| Formula | Space group | System | Method | Remark | Result |
|---|---|---|---|---|---|
| Co2WSi3 | #115 | - | GGA-PBEsol | - | Voigt–Reuss–Hill shear modulus 108.6 GPa; E_VRH 279.0 GPa; C11 387.2 GPa; C12 108.7 GPa; C13 145.6 GPa; C33 366.0 GPa |
| WMo3Se4Te4 | #156 | shear strain of +1.12% between the [1-100] and [11-20] directions | r2SCAN+D3(BJ) | - | total energy per atom referenced to zero strain 0.557 meV per atom; shear stress τ 0.698 GPa |
| Zn3Cu | #47 | - | PET-OMAD-S (machine-learned potential) | - | lowest q = 0 optical phonon frequency ν_opt (minus sign if imaginary) 103.1 1/cm |
| Rb2ZrF4Cl2 | C2/m | - | r²SCAN | doubtful: two programs disagree under PBEsol | direction-averaged hole mass mh (harmonic mean) 6.006 mₑ |
| Sc2S | #164 | +1.2% axial strain in the [1-100] direction | r²SCAN | - | mean atomic volume 21 Å3/atom |
| SrCa2TeSe2 | Cm | - | PET-OMat-S (machine-learned potential) | - | isotropic aggregate VS 2.524 km s⁻¹; ΘD (elastic) 267.4 K |
| Co5IrNi3 | P31m | - | r2SCAN+rVV10 | - | ΔEf 0.0 eV per atom |
| YHf2 | R-3m | - | MACE-MPA-0 (machine-learned potential) | - | lowest q = 0 optical phonon frequency ν_opt (minus sign if imaginary) 62.40 1/cm |